Calculated properties

compound  symmetry  system  functional  remark  Y 3d binding energy minus that of yttrium substituting for aluminum in charge state 0 [eV]  initial-state term of ΔEB(Y 3d) (reference: Y on the Al site, defect charge 0) [eV]  final-state contribution to the Y 3d core-level shift relative to Y on the Al site in charge state 0 [eV]
alpha-alumina  R-3c, no. 167  pair made of a substitutional Y impurity at the Al site and an O monovacancy, charge +2, atom: Y with 8 O at 2.08 to 3.03 Å, part of the defect  r2SCAN ΔSCF  such values missed their lab check, which had only other elements  2.14  2.36  -0.22